NaLi2H3 (P-3m1), +1% uniaxial strain along [11-20] by DFT-PBEsol -> mean transverse strain -0.129 %
NbTaPdSe₆, 2D sheet, +2.4% biaxial strain in its plane by PET-OMat-S (machine-learned potential) -> energy relative to the unstrained cell 10.76 meV/atom, mean in-plane stress, positive in tension 1.939 N/m